DFT results

Hf3V2N5 (space group #71) by PET-OMat-S (machine-learned potential) => wavenumber of the lowest-lying optical phonon at the Brillouin zone centre (negative if imaginary) 94.19 cm^-1
Ga3AlPAs3 (space group #6) by GFN1-xTB (tight binding) => wavenumber of the lowest-lying optical phonon at the Brillouin zone centre (negative if imaginary) 59.70 cm^-1
Mo2Ni (space group #225) by EAM (force field) => wavenumber of the lowest-lying optical phonon at the Brillouin zone centre (negative if imaginary) 191.2 cm^-1
Ge2SSe (space group #166) by PET-MAD-S 1.6 (machine-learned potential) => wavenumber of the lowest-lying optical phonon at the Brillouin zone centre (negative if imaginary) -134.2 cm^-1
Li4Na2HgPb (space group #123) by PET-OMAD-S (machine-learned potential) => wavenumber of the lowest-lying optical phonon at the Brillouin zone centre (negative if imaginary) 40.29 cm^-1
W2S3Te (space group #44) by MACE-MPA-0+D3(BJ) (machine-learned potential) => wavenumber of the lowest-lying optical phonon at the Brillouin zone centre (negative if imaginary) 16.57 cm^-1
TiO2 (space group #154) by rigid-ion Morse (force field) => wavenumber of the lowest-lying optical phonon at the Brillouin zone centre (negative if imaginary) 24.80 cm^-1
AlInGa2O6 (space group R3) by MACE-MPA-0+D3(BJ) (machine-learned potential) => wavenumber of the lowest-lying optical phonon at the Brillouin zone centre (negative if imaginary) 147.2 cm^-1
PbSi2N4 (space group #122) by SevenNet-0 (machine-learned potential) => wavenumber of the lowest-lying optical phonon at the Brillouin zone centre (negative if imaginary) 93.82 cm^-1
ScAlO3 perovskite, +2.4% (001) biaxial strain, out-of-plane dimension fixed by GGA-PBE => wavenumber of the lowest-lying optical phonon at the Brillouin zone centre (negative if imaginary) 136.0 cm^-1, average electronic part of the relative permittivity 4.484, long-wavelength refractive index n_∞ averaged over polarisation directions 2.118
alpha-Ti (space group #194), uniaxial strain ∥ [1-100]: +0.5% by r²SCAN => wavenumber of the lowest-lying optical phonon at the Brillouin zone centre (negative if imaginary) 149.1 cm^-1
Al2Cu (space group #139), external pressure of 6 GPa by GGA-PBEsol => wavenumber of the lowest-lying optical phonon at the Brillouin zone centre (negative if imaginary) 182.7 cm^-1
GaAl (space group R-3m) by PET-OMAD-S (machine-learned potential) => wavenumber of the lowest-lying optical phonon at the Brillouin zone centre (negative if imaginary) 95.82 cm^-1
HfZr2TiSe8 (space group #121) by MACE-MPA-0 (machine-learned potential) => wavenumber of the lowest-lying optical phonon at the Brillouin zone centre (negative if imaginary) 14.10 cm^-1
Ga3P2As (space group P3m1), on the lattice of Al3P2As by GGA-PBEsol => wavenumber of the lowest-lying optical phonon at the Brillouin zone centre (negative if imaginary) 62.00 cm^-1
V4N (space group Pm-3m) by SevenNet-0 (machine-learned potential) => wavenumber of the lowest-lying optical phonon at the Brillouin zone centre (negative if imaginary) 102.8 cm^-1
Ba2CaTi3O9 (space group #123) by rigid-ion Morse (force field) => wavenumber of the lowest-lying optical phonon at the Brillouin zone centre (negative if imaginary) 92.52 cm^-1
α-SnO, +1% isotropic strain within the (001) plane by LDA => wavenumber of the lowest-lying optical phonon at the Brillouin zone centre (negative if imaginary) 111.8 cm^-1
HfW3C4 (space group #215) by PET-OMAD-S (machine-learned potential) => wavenumber of the lowest-lying optical phonon at the Brillouin zone centre (negative if imaginary) 84.23 cm^-1
CuPt-type InGaP2, external pressure of 1 GPa by GFN1-xTB (tight binding) => wavenumber of the lowest-lying optical phonon at the Brillouin zone centre (negative if imaginary) 51.87 cm^-1
VMnB4 (space group #47) by MACE-MPA-0 (machine-learned potential) => wavenumber of the lowest-lying optical phonon at the Brillouin zone centre (negative if imaginary) 177.5 cm^-1
spinel MgAl2S4 by GGA-PBEsol => wavenumber of the lowest-lying optical phonon at the Brillouin zone centre (negative if imaginary) 128.7 cm^-1
half-Heusler TiNiSi, -2.4% isotropic strain within the (110) plane by GGA-PBE => wavenumber of the lowest-lying optical phonon at the Brillouin zone centre (negative if imaginary) 297.3 cm^-1
TaTe2 (space group #166), uniaxial strain ∥ [11-20]: -1.5% by PBE+D3(BJ) => wavenumber of the lowest-lying optical phonon at the Brillouin zone centre (negative if imaginary) 110.3 cm^-1